First-principles data

At the rev-vdW-DF2//r²SCAN+rVV10 level, the reaction CH3* + H* → CH4(g) (recombinative desorption) at two neighbouring top atoms (Ga-CH3 and Ga-H) on otherwise H-covered GaN(0001), with one Si atom in the nearest like top site that isn't bonded to the site (H on three top atoms in four, 1.05 nm² cell) (remark: not checked against measurements) shows a ΔE$_{rxn}$ (adsorbed products, before desorption) of 1.89 eV.
According to r²SCAN+rVV10//rev-vdW-DF2, the reaction Ru(CH3)Cp(CO)2* → Ru(CH3)(CO)2* + (Cp)* on Ru(0001) (remark: this method puts whole depositions too far uphill) has an energy of reaction with all species adsorbed separately of -1.06 eV.
At the rev-vdW-DF2//r²SCAN+rVV10 level, the reaction Ru(tmm)(CO)3 → Ru(tmm)(CO)2* + CO (Ru(tmm)(CO)3 = tricarbonyl(trimethylenemethane)ruthenium) at a full inhibitor layer of (dimethylamino)trimethylsilane (bound by SiMe3(NMe2) + H* → SiC3H9* + C2H7N; 3.4 per nm²), less one molecule per cell, on amorphous InGaZnO$_{4}$ with 6.9 OH/nm² (1.16 nm² surface unit cell) (remark: not checked against measurements; one patch of a glass that a learned potential made; the slab has a lower form) shows a reaction energy to the adsorbed products, relative to the separated reactants of 1.86 eV and a reaction energy from the separated reactants to the separated products of 1.71 eV.
According to r²SCAN+rVV10//rev-vdW-DF2, the reaction N(CH3)2* → CH3NCH2* + H* on N/Ti-terminated TiN(100) (remark: not checked against measurements) has an energy of reaction with all species adsorbed separately of 1.10 eV.
At the r²SCAN+rVV10 level, the reaction HfCp(NMe2)3 → C11H22HfN3* + H* (by C-H scission; HfCp(NMe2)3 = (cyclopentadienyl)tris(dimethylamido)hafnium) at a full inhibitor layer of methanethiol (bound by MeSH → CH3S* + ½ H2; 8.1 per nm²), less one molecule per cell, on bare W(110) (1.48 nm² cell) (remark: not checked against measurements; a product has no bond to the surface, and might desorb; the reference layer relaxed to a lower form) shows a reaction energy to the adsorbed products, relative to the separated reactants of 0.47 eV.
At the rev-vdW-DF2//r²SCAN+rVV10 level, the reaction iPrOH → C3H7O* + H* (by C-H scission; iPrOH = isopropanol) on bare Mo(110) (1.12 nm² cell) (remark: not checked against measurements) shows an annealed-surface reaction energy, separated reactants to adsorbed products of -1.56 eV.
At the r²SCAN+rVV10 level, the reaction SiHCl(g) → SiHCl* (addition to dangling bonds; the Si atom bridges the two sites) at two bonded surface atoms (bare Si and bare Si) on otherwise hydrogen-covered silicon (110) surface (surface cell area 1.25 nm²) (remark: not checked against measurements) shows an energy of the product relative to the separated reactants of -3.09 eV.
According to r²SCAN+rVV10, the reaction SiHSiH3(g) + H* → SiH2(SiH3)* (insertion in a surface bond) at a surface Ge atom on H-terminated Ge(001)-(2×1) (surface cell area 2.56 nm²) (remark: not checked against measurements; a structure isn't fully relaxed) has an energy of the product relative to the separated reactants of -3.14 eV.